Calculated properties

| Crystal | Case | Functional | Remark | Binding energy (positive if bound) relative to 2 separate atoms of interstitial F 5.8 Å into the amorphous In₂O₃, Fermi level at the VBM of amorphous In₂O₃ [eV] |
|---|---|---|---|---|
| O vacancy with 2 added F atoms near the amorphous HfO₂/amorphous In₂O₃ interface | at a depth of 1.3 Å in amorphous In₂O₃ from interface 1 | DFT (r2SCAN) | one site in one model; a nearby site is lower; a lower state of another sort isn't counted; a lower structure may be missing; not checked against measurements | 1.23 |